| Crystal | Symmetry | Case | Method | Remark | Result |
|---|---|---|---|---|---|
| A15 IrV₃ | Pm3̄n, cubic | +2.4% biaxial strain in the (110) plane | LDA | doubtful | mean density of states in a window of roughly ±0.2 eV centred on EF 0.769 states/eV per atom |
| H₄GeNCl₃ | R3, rhombohedral | - | HSE06 | - | computed min. direct gap 2.966 eV |
| Cd₂Be₂Se₃Te | C2, monoclinic | - | r2SCAN | - | average Be-site bond length (4 nearest neighbors) 2.309 Å |
| potassium trichloride (KCl₃) | R3̄m, rhombohedral | - | r2SCAN | - | elastic stiffness constant C11 10.83 GPa; elastic stiffness constant C12 9.46 GPa; elastic stiffness constant C13 11.06 GPa; elastic stiffness constant C33 28.21 GPa; elastic stiffness constant C44 -1.34 GPa |
| Zr3Pd2PtIn3 | P-62m | - | r2SCAN+rVV10 | - | mean density of states in a window of roughly ±0.2 eV centred on EF 0.376 states/eV per atom |
| PbAu | P6₃/mmc, hexagonal | - | WC+SOC | - | mean density of states in a window of roughly ±0.2 eV centred on EF 0.354 states/eV per atom; Fermi velocity averaged over the Fermi surface 10.47 10⁵ m/s |
| In4Al3Sb4As3 | Imm2 | - | r2SCAN+SOC | - | computed energy band gap 0.43 eV |
| AgNi₇ | Fm3̄m, cubic | - | HSE06 | - | computed energy band gap 0.00 eV |
| TiZrSr₂O₆ | C2/m, monoclinic | - | SOGGA11 | - | atomic volume 13.3 Å³ per atom |
| SnCaSb₂O₈ | C2/m, monoclinic | on the lattice of CaSnAs2O8 | SCAN | - | computed min. direct gap 1.887 eV |
| TlNiSe | C2/m, monoclinic | - | PBEsol | - | mean density of states in a window of roughly ±0.2 eV centred on EF 0.314 states/eV per atom |
| Cs3TaSe3Te | Cmc21 | - | HSE06 | - | atomic volume 43.9 Å³ per atom |